We ran r2SCAN meta-GGA on BiMoO4Br [C2/m] and found that its cell volume per atom is 19 Å³/atom.
We ran r²SCAN+rVV10 on Rb2KAu3Bi2 [R-3m] and found that its cell volume per atom is 32 Å³/atom.
When cubic La₂ZnIn [No. 225] is calculated with r2SCAN meta-GGA, the magnetisation μ0M is 0.069 T and the spin polarization at the Fermi level is -9 %.
When monoclinic BaTiNb₂O₈ [No. 12] is calculated with r2SCAN meta-GGA, the b-axis hole mass mh,b is 1.4 mₑ, the m* of holes at 3° from the c-axis is 7.7 mₑ and the mh* (3° from a*) is 12 mₑ.
When monoclinic Cs₄Y₂O₄(O₂) [No. 12] is calculated with r2SCAN meta-GGA, the DOS effective mass md* of the conduction band is 1.9 mₑ, the conduction-band effective DOS at 300 K is 6.7e+19 cm⁻³, the splitting between the lowest and second-lowest conduction bands is 0.05 eV, the mh* is 2.1 mₑ, the mh* (DOS) is 6.0 mₑ and the effective density of states in the valence band at 300 K is 3.7e+20 cm⁻³.
When monoclinic Ba₂BiPuO₆ [No. 12] is calculated with r2SCAN meta-GGA, the magnitude of ms(Pu) with SOC is 2.60 μ_B.
We ran r2SCAN meta-GGA on rhombohedral Ca₃Ni₂Pt₇ [No. 166] and found that its C11 is 262 GPa, its C12 is 112 GPa, its C13 is 93.0 GPa, its C33 is 259 GPa, its C44 is 53.4 GPa and its C14 is 13.6 GPa.
When monoclinic TaNb₃Ru₆ [No. 11] is calculated with r2SCAN meta-GGA, the formation energy is -0.3 eV per atom.
When CdZn2Te3 [Cc] is calculated with r²SCAN+rVV10, the hole effective mass mh* at 13° from the (001) normal is 0.48 mₑ, the mh* (13° from a) is 0.54 mₑ and the b-axis hole mass mh,b is 0.62 mₑ.
When hexagonal La₃NiAlS₇ [No. 173] is calculated with r2SCAN meta-GGA, the compression modulus is 59 GPa.
When monoclinic Ag₂CuAlO₄ [No. 10] is calculated with HSE06 hybrid DFT, the calculated band-gap energy is 1.4 eV.
When monoclinic MgAgAu₄ [No. 12] is calculated with r2SCAN meta-GGA, the real part of the dielectric function at 633 nm is -16 and the Im(ε) at 633 nm is 7.1.